{"formula": "Co2 Fe8 Ni5 Pt1", "sg": "I-42m, No. 121", "case": "middle pair", "xc": "r²SCAN+rVV10", "density of states within about 0.4 eV of the Fermi level [states/eV per atom]": 0.731, "spin polarisation near the Fermi level [%]": -63.13, "net spin moment of the cell [μB]": 61.05, "largest spin moment on one atom [μB]": 3.091}
{"formula": "KNbO3", "sg": "Amm2", "case": "Hf substituting for K, 16.7% Hf", "xc": "hybrid DFT (HSE06)", "theoretical widest gap near the Fermi level [eV]": 3.485, "theoretical gap between filled and empty levels [eV]": 0.000}
{"formula": "AgCu5Zn4", "sg": "P4/mmm", "case": "(110) surface, 8.3 Å film", "xc": "PET-OMAD-S (machine-learned potential)", "remark": "doubtful: the cells may differ in a second way, such as a distortion that only some of them made, so their differences needn't come from the stated change", "surface energy [J/m²]": 1.29}
{"formula": "Ge1 N2 Sr1", "sg": "P21/c, No. 14", "case": "(001) surface plane, 5.2 Å film", "xc": "SCAN+rVV10", "remark": "doubtful: it includes the strain energy of another functional's geometry", "surface energy [J/m²]": 1.39}